Relaxed structures from a DFT study of P on Rh's site at the 1/2⟨110⟩ edge dislocation in Rh (Fm-3m)

They can include metastable forms and reference structures, such as a clean host or a free molecule. Learned potentials proposed many of the starting structures, and made any amorphous part.

The defect in the dipole's cell (PRh743), relaxed in PBEsol with the first 500 atoms held:
744
Lattice="41.6992 0 0 0.0692 26.1953 2.3156 0 0 9.2623" pbc="T T T"
Rh 16.78 1.034 0.742
Rh 36.153 1.019 0.745
Rh 14 1.176 0.719
Rh 38.925 1.153 0.724
Rh 0.006 1.285 0.7
Rh 11.214 1.309 0.691
Rh 2.791 1.379 0.671
Rh 5.601 1.407 0.656
Rh 8.422 1.389 0.664
Rh 30.493 7.317 0.715
Rh 33.156 7.396 0.716
Rh 35.806 7.503 0.72
Rh 38.43 7.634 0.739
Rh 25.084 0.738 0.801
Rh 27.861 0.737 0.801
Rh 22.314 0.795 0.788
Rh 30.628 0.792 0.788
Rh 19.55 0.901 0.766
Rh 33.389 0.894 0.767
Rh 14.578 7.658 0.751
Rh 12.017 7.824 0.811
Rh 41.007 7.792 0.788
Rh 1.848 7.905 0.868
Rh 4.384 7.889 0.949
Rh 9.481 7.899 0.9
Rh 6.939 7.875 0.963
Rh 7.033 3.547 1.344
Rh 12.718 3.399 1.441
Rh 1.308 3.503 1.411
Rh 9.903 3.521 1.391
Rh 4.162 3.551 1.354
Rh 23.738 2.932 1.529
Rh 26.478 2.904 1.532
Rh 29.216 2.93 1.529
Rh 20.998 3.008 1.517
Rh 31.953 3.004 1.519
Rh 18.252 3.119 1.499
Rh 34.696 3.109 1.502
Rh 37.447 3.234 1.481
Rh 15.493 3.253 1.474
Rh 40.213 3.371 1.452
Rh 31.776 9.541 1.483
Rh 34.407 9.638 1.492
Rh 37.022 9.764 1.509
Rh 13.395 9.936 1.548
Rh 39.62 9.91 1.537
Rh 34.248 16.243 1.51
Rh 36.844 16.389 1.54
Rh 0.509 10.043 1.577
Rh 3.093 10.103 1.615
Rh 5.663 10.103 1.632
Rh 8.229 10.099 1.623
Rh 10.809 10.058 1.59
Rh 39.457 16.518 1.558
Rh 0.388 16.619 1.567
Rh 10.941 16.633 1.568
Rh 3.026 16.684 1.574
Rh 5.665 16.708 1.577
Rh 8.304 16.691 1.575
Rh 5.607 5.671 1.94
Rh 2.731 5.662 2.002
Rh 8.459 5.662 1.965
Rh 11.401 5.601 2.108
Rh 16.992 5.339 2.244
Rh 35.967 5.327 2.25
Rh 14.24 5.472 2.208
Rh 38.702 5.452 2.223
Rh 41.498 5.583 2.156
Rh 7.062 25.436 2.25
Rh 22.426 5.138 2.272
Rh 25.132 5.09 2.277
Rh 27.836 5.09 2.277
Rh 30.541 5.136 2.273
Rh 19.714 5.225 2.262
Rh 33.25 5.219 2.264
Rh 33.052 11.78 2.257
Rh 35.662 11.901 2.276
Rh 38.263 12.043 2.299
Rh 12.157 12.201 2.336
Rh 40.862 12.181 2.328
Rh 35.438 18.519 2.309
Rh 38.056 18.652 2.33
Rh 1.667 18.846 2.336
Rh 40.704 18.763 2.335
Rh 4.334 18.893 2.336
Rh 7.002 18.897 2.336
Rh 9.669 18.858 2.336
Rh 34.92 25 2.33
Rh 37.693 25.135 2.309
Rh 15.367 25.154 2.306
Rh 12.598 25.284 2.283
Rh 40.458 25.262 2.287
Rh 1.52 25.368 2.266
Rh 4.286 25.429 2.251
Rh 9.834 25.385 2.261
Rh 1.765 12.274 2.36
Rh 4.365 12.309 2.383
Rh 6.959 12.308 2.386
Rh 9.555 12.281 2.368
Rh 29.353 24.784 2.384
Rh 32.139 24.871 2.355
Rh 15.391 1.105 3.046
Rh 37.538 1.086 3.05
Rh 12.607 1.247 3.021
Rh 40.314 1.221 3.028
Rh 1.398 1.339 3
Rh 4.191 1.401 2.976
Rh 7.014 1.404 2.972
Rh 9.82 1.358 2.991
Rh 29.16 7.291 3.031
Rh 31.826 7.352 3.031
Rh 34.484 7.447 3.033
Rh 15.878 7.583 3.05
Rh 37.122 7.566 3.042
Rh 34.305 14.039 3.05
Rh 26.473 0.73 3.118
Rh 20.932 0.843 3.093
Rh 23.698 0.76 3.112
Rh 29.246 0.758 3.112
Rh 32.009 0.839 3.093
Rh 18.166 0.966 3.069
Rh 34.77 0.955 3.071
Rh 13.291 7.742 3.093
Rh 39.725 7.71 3.074
Rh 0.58 7.864 3.14
Rh 36.904 14.182 3.078
Rh 39.507 14.319 3.099
Rh 0.423 14.427 3.116
Rh 10.9 14.44 3.12
Rh 3.044 14.491 3.131
Rh 5.663 14.512 3.139
Rh 8.281 14.496 3.134
Rh 36.52 20.767 3.131
Rh 39.245 20.887 3.111
Rh 0.26 20.987 3.099
Rh 11.084 21.003 3.098
Rh 2.967 21.057 3.092
Rh 5.671 21.086 3.089
Rh 8.376 21.067 3.091
Rh 3.115 7.908 3.229
Rh 10.748 7.88 3.169
Rh 33.753 20.635 3.176
Rh 5.66 7.875 3.282
Rh 8.213 7.888 3.255
Rh 2.727 3.541 3.696
Rh 5.598 3.55 3.658
Rh 8.47 3.543 3.677
Rh 11.318 3.47 3.736
Rh 25.108 2.911 3.847
Rh 27.847 2.91 3.847
Rh 22.369 2.965 3.84
Rh 30.584 2.962 3.841
Rh 19.627 3.06 3.824
Rh 33.324 3.054 3.827
Rh 16.875 3.184 3.803
Rh 36.07 3.17 3.808
Rh 14.108 3.325 3.774
Rh 38.828 3.302 3.783
Rh 41.604 3.441 3.75
Rh 33.093 9.586 3.803
Rh 35.717 9.698 3.815
Rh 38.323 9.835 3.837
Rh 35.545 16.317 3.842
Rh 1.567 23.199 3.843
Rh 9.782 23.215 3.841
Rh 4.304 23.256 3.836
Rh 7.043 23.263 3.835
Rh 12.102 10.006 3.884
Rh 40.914 9.983 3.872
Rh 1.802 10.084 3.913
Rh 4.38 10.106 3.942
Rh 6.945 10.101 3.946
Rh 9.517 10.087 3.924
Rh 38.149 16.457 3.866
Rh 40.77 16.573 3.879
Rh 1.706 16.656 3.886
Rh 4.346 16.701 3.892
Rh 6.985 16.704 3.892
Rh 9.623 16.667 3.887
Rh 32.239 22.713 3.938
Rh 35.018 22.852 3.903
Rh 37.778 22.985 3.877
Rh 12.524 23.124 3.856
Rh 40.526 23.104 3.858
Rh 9.921 5.642 4.338
Rh 4.181 5.672 4.271
Rh 7.027 5.668 4.258
Rh 1.252 5.631 4.398
Rh 15.623 5.404 4.545
Rh 12.839 5.542 4.488
Rh 40.089 5.519 4.515
Rh 23.779 5.109 4.591
Rh 26.484 5.084 4.593
Rh 29.188 5.107 4.591
Rh 21.071 5.178 4.583
Rh 31.895 5.173 4.585
Rh 18.355 5.279 4.57
Rh 34.607 5.27 4.573
Rh 37.33 5.388 4.554
Rh 34.359 11.836 4.581
Rh 36.964 11.971 4.602
Rh 39.562 12.115 4.629
Rh 34.145 18.441 4.602
Rh 36.742 18.589 4.638
Rh 39.378 18.711 4.65
Rh 16.755 25.083 4.633
Rh 36.308 25.068 4.635
Rh 13.981 25.221 4.61
Rh 39.076 25.2 4.614
Rh 0.14 25.319 4.592
Rh 11.216 25.34 4.587
Rh 2.901 25.405 4.573
Rh 5.673 25.44 4.565
Rh 8.449 25.417 4.569
Rh 0.464 12.235 4.659
Rh 10.856 12.248 4.668
Rh 3.066 12.298 4.689
Rh 5.662 12.311 4.703
Rh 8.256 12.3 4.695
Rh 0.334 18.808 4.651
Rh 11.001 18.823 4.651
Rh 3 18.874 4.652
Rh 5.669 18.9 4.652
Rh 8.336 18.883 4.652
Rh 30.748 24.82 4.686
Rh 33.53 24.933 4.658
Rh 0.006 1.285 5.331
Rh 11.214 1.309 5.322
Rh 2.791 1.379 5.302
Rh 5.601 1.407 5.287
Rh 8.422 1.389 5.295
Rh 30.493 7.317 5.347
Rh 33.156 7.396 5.347
Rh 25.084 0.738 5.432
Rh 27.861 0.737 5.432
Rh 22.314 0.795 5.419
Rh 30.628 0.792 5.419
Rh 19.55 0.901 5.397
Rh 33.389 0.894 5.398
Rh 16.78 1.034 5.373
Rh 36.153 1.019 5.376
Rh 14 1.176 5.35
Rh 38.925 1.153 5.355
Rh 35.806 7.503 5.351
Rh 38.43 7.634 5.37
Rh 14.578 7.658 5.382
Rh 12.017 7.824 5.443
Rh 41.007 7.792 5.419
Rh 35.604 14.11 5.38
Rh 38.204 14.253 5.405
Rh 40.813 14.378 5.423
Rh 1.733 14.465 5.44
Rh 9.59 14.474 5.443
Rh 37.885 20.829 5.435
Rh 40.603 20.94 5.42
Rh 1.614 21.026 5.41
Rh 9.729 21.04 5.409
Rh 12.44 20.958 5.419
Rh 4.32 21.077 5.406
Rh 7.023 21.083 5.405
Rh 1.848 7.905 5.5
Rh 9.481 7.899 5.531
Rh 4.354 14.506 5.452
Rh 6.972 14.509 5.454
Rh 35.145 20.702 5.464
Rh 4.384 7.889 5.58
Rh 6.939 7.875 5.594
Rh 1.308 3.503 6.042
Rh 7.033 3.547 5.975
Rh 9.903 3.521 6.022
Rh 4.162 3.551 5.985
Rh 20.998 3.008 6.148
Rh 18.252 3.119 6.13
Rh 34.696 3.109 6.133
Rh 37.447 3.234 6.112
Rh 15.493 3.252 6.105
Rh 12.718 3.399 6.072
Rh 40.213 3.371 6.083
Rh 31.776 9.541 6.114
Rh 34.407 9.638 6.123
Rh 37.022 9.764 6.14
Rh 34.248 16.243 6.141
Rh 5.673 23.266 6.15
Rh 23.738 2.932 6.16
Rh 26.478 2.904 6.163
Rh 29.216 2.93 6.161
Rh 31.953 3.004 6.15
Rh 13.395 9.936 6.179
Rh 39.62 9.91 6.169
Rh 0.509 10.043 6.208
Rh 3.093 10.103 6.246
Rh 10.809 10.058 6.221
Rh 36.844 16.389 6.171
Rh 39.457 16.518 6.189
Rh 0.388 16.619 6.198
Rh 10.941 16.633 6.199
Rh 3.026 16.684 6.205
Rh 5.665 16.708 6.208
Rh 8.304 16.691 6.206
Rh 33.633 22.782 6.235
Rh 36.4 22.92 6.205
Rh 39.153 23.047 6.183
Rh 13.897 23.066 6.181
Rh 0.198 23.155 6.166
Rh 2.935 23.233 6.154
Rh 8.413 23.245 6.153
Rh 11.152 23.174 6.163
Rh 5.663 10.103 6.263
Rh 8.229 10.099 6.254
Rh 2.731 5.662 6.633
Rh 5.607 5.671 6.571
Rh 8.459 5.662 6.597
Rh 11.401 5.601 6.739
Rh 14.24 5.472 6.839
Rh 41.498 5.583 6.787
Rh 22.426 5.138 6.903
Rh 25.132 5.09 6.908
Rh 27.836 5.09 6.908
Rh 30.541 5.136 6.904
Rh 19.714 5.225 6.893
Rh 33.25 5.219 6.895
Rh 16.992 5.339 6.875
Rh 35.967 5.327 6.881
Rh 38.702 5.452 6.854
Rh 33.052 11.78 6.888
Rh 35.662 11.901 6.907
Rh 38.263 12.043 6.93
Rh 35.438 18.519 6.94
Rh 37.693 25.135 6.94
Rh 15.367 25.154 6.937
Rh 12.598 25.284 6.914
Rh 40.458 25.262 6.919
Rh 1.52 25.368 6.897
Rh 4.286 25.429 6.883
Rh 7.062 25.436 6.881
Rh 9.834 25.385 6.892
Rh 12.157 12.201 6.967
Rh 40.862 12.181 6.959
Rh 1.765 12.274 6.991
Rh 4.365 12.309 7.014
Rh 6.959 12.308 7.017
Rh 9.555 12.281 6.999
Rh 38.056 18.652 6.961
Rh 1.667 18.846 6.967
Rh 40.704 18.763 6.967
Rh 4.334 18.893 6.967
Rh 7.002 18.897 6.967
Rh 9.669 18.858 6.967
Rh 29.353 24.784 7.015
Rh 32.139 24.871 6.986
Rh 34.92 25 6.961
Rh 1.398 1.339 7.631
Rh 4.191 1.401 7.607
Rh 7.014 1.404 7.603
Rh 9.82 1.358 7.622
Rh 26.473 0.73 7.749
Rh 20.932 0.843 7.724
Rh 23.698 0.76 7.743
Rh 29.246 0.758 7.742
Rh 32.009 0.839 7.724
Rh 18.166 0.966 7.7
Rh 34.77 0.955 7.702
Rh 15.391 1.105 7.677
Rh 37.538 1.086 7.681
Rh 12.607 1.247 7.652
Rh 40.314 1.221 7.659
Rh 29.16 7.291 7.662
Rh 31.826 7.352 7.662
Rh 34.484 7.447 7.663
Rh 15.878 7.583 7.681
Rh 37.122 7.566 7.673
Rh 13.291 7.742 7.723
Rh 39.725 7.71 7.705
Rh 34.305 14.039 7.682
Rh 36.904 14.182 7.709
Rh 39.507 14.319 7.73
Rh 0.423 14.427 7.747
Rh 39.245 20.887 7.742
Rh 0.26 20.987 7.73
Rh 11.084 21.003 7.729
Rh 2.967 21.057 7.723
Rh 5.671 21.086 7.721
Rh 8.376 21.067 7.722
Rh 0.58 7.864 7.771
Rh 10.748 7.88 7.8
Rh 10.9 14.44 7.751
Rh 3.044 14.491 7.762
Rh 5.663 14.512 7.77
Rh 8.281 14.496 7.765
Rh 33.753 20.635 7.808
Rh 36.52 20.767 7.763
Rh 3.115 7.909 7.86
Rh 5.66 7.875 7.913
Rh 8.213 7.888 7.885
Rh 2.727 3.541 8.327
Rh 5.598 3.55 8.288
Rh 8.47 3.543 8.308
Rh 16.874 3.183 8.434
Rh 36.07 3.17 8.439
Rh 14.108 3.325 8.405
Rh 38.828 3.302 8.414
Rh 41.604 3.441 8.381
Rh 11.318 3.469 8.366
Rh 33.093 9.586 8.434
Rh 35.717 9.698 8.446
Rh 25.108 2.911 8.478
Rh 27.847 2.91 8.478
Rh 22.369 2.965 8.471
Rh 30.584 2.962 8.472
Rh 19.627 3.06 8.455
Rh 33.324 3.054 8.457
Rh 38.323 9.835 8.468
Rh 12.102 10.006 8.515
Rh 40.914 9.983 8.503
Rh 1.802 10.084 8.544
Rh 35.545 16.317 8.473
Rh 38.149 16.457 8.497
Rh 40.77 16.573 8.51
Rh 1.706 16.656 8.517
Rh 4.346 16.701 8.523
Rh 6.985 16.704 8.523
Rh 9.623 16.667 8.518
Rh 35.018 22.852 8.534
Rh 37.778 22.985 8.508
Rh 12.524 23.124 8.487
Rh 40.526 23.104 8.489
Rh 1.567 23.199 8.474
Rh 9.782 23.215 8.472
Rh 4.304 23.256 8.467
Rh 7.043 23.263 8.466
Rh 4.38 10.106 8.573
Rh 6.945 10.101 8.577
Rh 9.517 10.087 8.555
Rh 32.239 22.713 8.569
Rh 4.181 5.672 8.902
Rh 7.027 5.668 8.889
Rh 1.251 5.631 9.029
Rh 9.921 5.642 8.969
Rh 12.839 5.542 9.119
Rh 40.089 5.519 9.145
Rh 23.779 5.109 9.221
Rh 26.484 5.084 9.224
Rh 29.188 5.107 9.222
Rh 21.071 5.178 9.214
Rh 31.895 5.173 9.216
Rh 18.355 5.279 9.201
Rh 34.607 5.27 9.204
Rh 15.623 5.404 9.176
Rh 37.33 5.388 9.185
Rh 34.359 11.836 9.212
Rh 36.964 11.971 9.233
Rh 34.145 18.441 9.233
Rh 13.981 25.221 9.241
Rh 39.076 25.2 9.245
Rh 0.14 25.319 9.223
Rh 11.216 25.34 9.218
Rh 2.901 25.405 9.204
Rh 5.673 25.44 9.196
Rh 8.449 25.417 9.2
Rh 39.562 12.115 9.259
Rh 0.464 12.235 9.29
Rh 10.856 12.248 9.299
Rh 3.066 12.298 9.32
Rh 5.662 12.311 9.334
Rh 8.256 12.3 9.326
Rh 36.742 18.589 9.269
Rh 39.378 18.711 9.28
Rh 0.334 18.808 9.282
Rh 11.001 18.823 9.282
Rh 3 18.874 9.282
Rh 5.669 18.9 9.283
Rh 8.336 18.883 9.282
Rh 30.748 24.82 9.317
Rh 33.53 24.933 9.288
Rh 16.755 25.083 9.264
Rh 36.308 25.068 9.266
Rh 35.604 14.11 10.011
Rh 38.204 14.253 10.035
Rh 1.614 21.026 10.041
Rh 9.729 21.04 10.04
Rh 12.44 20.958 10.05
Rh 4.32 21.078 10.036
Rh 7.023 21.083 10.036
Rh 40.813 14.378 10.054
Rh 1.733 14.465 10.071
Rh 4.354 14.506 10.083
Rh 6.972 14.509 10.085
Rh 9.59 14.474 10.074
Rh 35.145 20.702 10.095
Rh 37.885 20.829 10.066
Rh 40.603 20.94 10.051
Rh 36.4 22.92 10.836
Rh 39.153 23.047 10.813
Rh 13.897 23.066 10.812
Rh 0.198 23.155 10.796
Rh 2.935 23.233 10.785
Rh 8.413 23.245 10.784
Rh 11.152 23.174 10.794
Rh 5.673 23.266 10.781
Rh 33.633 22.782 10.866
Rh 22.492 7.319 0.716
Rh 25.158 7.275 0.715
Rh 27.826 7.275 0.715
Rh 19.831 7.401 0.718
Rh 17.188 7.516 0.725
Rh 29.07 16.068 1.43
Rh 21.223 9.543 1.486
Rh 23.86 9.482 1.478
Rh 26.498 9.463 1.474
Rh 29.137 9.482 1.477
Rh 18.597 9.649 1.497
Rh 15.988 9.783 1.517
Rh 21.36 16.123 1.472
Rh 31.657 16.116 1.467
Rh 18.782 16.254 1.517
Rh 16.185 16.405 1.544
Rh 13.572 16.535 1.559
Rh 25.232 18.301 2.082
Rh 27.786 18.288 2.089
Rh 25.192 11.666 2.23
Rh 27.811 11.664 2.229
Rh 30.432 11.699 2.24
Rh 22.691 18.284 2.156
Rh 30.325 18.262 2.169
Rh 20.156 18.361 2.249
Rh 22.575 11.689 2.253
Rh 19.961 11.788 2.261
Rh 17.352 11.916 2.28
Rh 14.754 12.065 2.306
Rh 32.865 18.359 2.254
Rh 17.595 18.529 2.305
Rh 14.978 18.669 2.33
Rh 12.331 18.779 2.334
Rh 18.147 25.01 2.328
Rh 23.72 24.787 2.382
Rh 26.542 24.765 2.396
Rh 20.932 24.874 2.354
Rh 23.825 7.292 3.031
Rh 26.492 7.27 3.03
Rh 21.16 7.356 3.032
Rh 18.507 7.456 3.036
Rh 21.312 13.93 3.027
Rh 23.909 13.875 2.993
Rh 26.502 13.864 2.976
Rh 29.099 13.87 2.988
Rh 31.703 13.925 3.018
Rh 18.715 14.05 3.054
Rh 16.119 14.2 3.082
Rh 13.515 14.338 3.103
Rh 16.528 20.782 3.133
Rh 13.799 20.905 3.11
Rh 19.304 20.643 3.183
Rh 22.204 20.54 3.324
Rh 30.873 20.53 3.303
Rh 25.117 20.508 3.415
Rh 27.956 20.498 3.412
Rh 25.225 16.072 3.734
Rh 27.79 16.068 3.733
Rh 22.541 9.509 3.797
Rh 25.179 9.468 3.791
Rh 27.818 9.468 3.791
Rh 30.457 9.507 3.795
Rh 19.909 9.592 3.806
Rh 17.291 9.714 3.821
Rh 14.69 9.859 3.847
Rh 22.653 16.092 3.758
Rh 30.366 16.081 3.763
Rh 20.071 16.177 3.819
Rh 32.953 16.172 3.804
Rh 17.482 16.331 3.847
Rh 14.88 16.474 3.868
Rh 12.258 16.589 3.879
Rh 20.825 22.716 3.939
Rh 18.04 22.862 3.903
Rh 15.276 23.003 3.876
Rh 23.668 22.632 3.996
Rh 26.541 22.623 4.023
Rh 29.409 22.625 3.992
Rh 23.961 18.285 4.424
Rh 26.511 18.298 4.393
Rh 29.06 18.266 4.441
Rh 26.503 11.66 4.543
Rh 29.121 11.676 4.549
Rh 21.428 18.299 4.516
Rh 31.595 18.294 4.53
Rh 21.266 11.739 4.573
Rh 23.886 11.678 4.556
Rh 31.743 11.734 4.564
Rh 18.654 11.849 4.586
Rh 16.052 11.99 4.608
Rh 13.456 12.138 4.636
Rh 18.886 18.447 4.6
Rh 16.292 18.604 4.638
Rh 13.657 18.728 4.649
Rh 22.325 24.823 4.686
Rh 25.127 24.769 4.707
Rh 27.952 24.768 4.708
Rh 19.539 24.94 4.656
Rh 22.492 7.321 5.346
Rh 25.158 7.275 5.346
Rh 27.824 7.278 5.347
Rh 19.831 7.402 5.349
Rh 22.613 13.899 5.311
Rh 25.21 13.862 5.298
Rh 27.8 13.863 5.296
Rh 30.4 13.89 5.318
Rh 33.005 13.975 5.35
Rh 17.19 7.519 5.357
Rh 20.014 13.982 5.358
Rh 17.42 14.125 5.386
Rh 14.82 14.272 5.409
Rh 12.21 14.395 5.427
Rh 15.161 20.847 5.436
Rh 32.337 20.574 5.54
Rh 17.907 20.713 5.468
Rh 20.733 20.58 5.554
Rh 23.674 20.518 5.701
Rh 26.535 20.502 5.738
Rh 29.399 20.505 5.692
Rh 26.498 16.067 6.047
Rh 21.224 9.543 6.117
Rh 23.859 9.482 6.109
Rh 26.497 9.466 6.106
Rh 29.137 9.483 6.109
Rh 18.599 9.652 6.13
Rh 15.988 9.783 6.148
Rh 21.397 16.133 6.133
Rh 23.934 16.087 6.051
Rh 29.073 16.067 6.059
Rh 31.658 16.116 6.099
Rh 18.792 16.248 6.144
Rh 16.189 16.405 6.172
Rh 13.574 16.535 6.19
Rh 19.428 22.788 6.235
Rh 16.655 22.935 6.204
Rh 25.104 22.626 6.33
Rh 27.975 22.62 6.331
Rh 22.236 22.661 6.281
Rh 30.833 22.655 6.277
Rh 25.232 18.298 6.716
Rh 27.786 18.28 6.726
Rh 22.701 18.293 6.781
Rh 30.326 18.262 6.799
Rh 22.576 11.703 6.877
Rh 25.195 11.658 6.861
Rh 27.811 11.664 6.861
Rh 30.432 11.7 6.872
Rh 19.958 11.781 6.892
Rh 17.351 11.916 6.912
Rh 14.755 12.065 6.937
Rh 20.169 18.367 6.881
Rh 32.865 18.36 6.886
Rh 17.6 18.527 6.941
Rh 14.981 18.669 6.961
Rh 12.333 18.779 6.966
Rh 23.723 24.788 7.015
Rh 26.54 24.764 7.026
Rh 20.931 24.876 6.987
Rh 18.146 25.011 6.96
Rh 23.902 13.888 7.62
Rh 26.498 13.863 7.607
Rh 29.096 13.871 7.619
Rh 31.701 13.926 7.649
Rh 23.824 7.292 7.662
Rh 26.492 7.27 7.662
Rh 21.16 7.356 7.663
Rh 18.507 7.455 7.667
Rh 21.319 13.939 7.653
Rh 18.718 14.049 7.684
Rh 16.122 14.2 7.713
Rh 13.517 14.339 7.734
Rh 13.8 20.905 7.742
Rh 19.305 20.642 7.813
Rh 16.53 20.781 7.764
Rh 30.872 20.53 7.934
Rh 22.213 20.538 7.957
Rh 25.113 20.505 8.047
Rh 27.956 20.497 8.043
Rh 22.54 9.511 8.428
Rh 25.178 9.467 8.423
Rh 27.818 9.468 8.422
Rh 30.457 9.507 8.427
Rh 19.908 9.59 8.438
Rh 25.142 16.08 8.357
Rh 27.767 16.065 8.365
Rh 30.352 16.081 8.392
Rh 20.138 16.175 8.435
Rh 32.947 16.172 8.435
Rh 17.29 9.712 8.453
Rh 14.69 9.859 8.478
P 22.648 15.91 8.491
Rh 17.503 16.328 8.476
Rh 14.895 16.473 8.498
Rh 12.263 16.589 8.51
Rh 18.04 22.862 8.534
Rh 15.276 23.003 8.507
Rh 23.668 22.633 8.628
Rh 29.409 22.625 8.623
Rh 20.825 22.715 8.569
Rh 26.54 22.622 8.653
Rh 26.504 18.293 9.026
Rh 21.46 18.275 9.134
Rh 23.948 18.284 9.051
Rh 29.056 18.265 9.071
Rh 21.268 11.736 9.2
Rh 23.883 11.675 9.183
Rh 26.5 11.661 9.174
Rh 29.12 11.677 9.181
Rh 31.742 11.734 9.195
Rh 18.656 11.848 9.216
Rh 16.053 11.989 9.239
Rh 31.592 18.293 9.161
Rh 18.898 18.445 9.23
Rh 13.456 12.138 9.267
Rh 16.297 18.603 9.269
Rh 13.661 18.727 9.28
Rh 22.325 24.822 9.317
Rh 25.129 24.77 9.339
Rh 27.952 24.768 9.338
Rh 19.54 24.939 9.288
Rh 25.207 13.863 9.929
Rh 27.797 13.867 9.924
Rh 30.399 13.891 9.949
Rh 22.609 13.892 9.955
Rh 20.007 13.98 9.988
Rh 33.004 13.976 9.981
Rh 17.417 14.127 10.014
Rh 14.819 14.272 10.04
Rh 12.209 14.395 10.058
Rh 17.908 20.712 10.098
Rh 15.162 20.846 10.067
Rh 20.725 20.567 10.177
Rh 32.336 20.573 10.171
Rh 23.678 20.516 10.334
Rh 29.398 20.504 10.322
Rh 26.532 20.503 10.366
Rh 23.917 16.084 10.664
Rh 26.493 16.074 10.679
Rh 16.657 22.934 10.835
Rh 22.236 22.656 10.912
Rh 30.833 22.655 10.909
Rh 19.436 22.782 10.866
Rh 25.108 22.627 10.964
Rh 27.976 22.62 10.962
